{"formula": "dissociation of adsorbed (CH3)2NNH2 into adsorbed CH3N(CH2)NH2 and H on Ru(0001) at an EtCp precoverage of 1.9 nm⁻²", "case": "lateral cell area: 1.59 nm²", "xc": "rev-vdW-DF2", "remark": "this method missed its lab check on clean surfaces' barriers; any barrier to entering the layer is left out", "energy of the transition state relative to the gas-phase reactant [eV]": -0.42}
{"formula": "the reaction MoH2Cp2* → MoH2(Cp)* + (Cp)* on Mo(110) precovered with 11.4 H per nm²", "case": "1.75 nm² cell", "xc": "optB88-vdW//rev-vdW-DF2", "remark": "the same calculation in rev-vdW-DF2 missed its lab check on clean surfaces' barriers", "energy of the transition state relative to the gas-phase reactant [eV]": -3.20}